Within r2SCAN meta-GGA, Ru2CrSn in Fm-3m is found to have a modulus of rigidity (G) of 128 GPa and a modulus of elasticity of 323 GPa.
Within r²SCAN+rVV10, NaGeNbO5 in P2_1/c is found to have a modulus of rigidity (G) of 45 GPa and a modulus of elasticity of 115 GPa.
Within r²SCAN+rVV10, Ag2HgSnSe3S in P1 is found to have a modulus of rigidity (G) of 13 GPa and a modulus of elasticity of 34 GPa.
ScGa2 in Imma was studied in r2SCAN meta-GGA, where its modulus of rigidity (G) equals 56 GPa and its modulus of elasticity equals 139 GPa.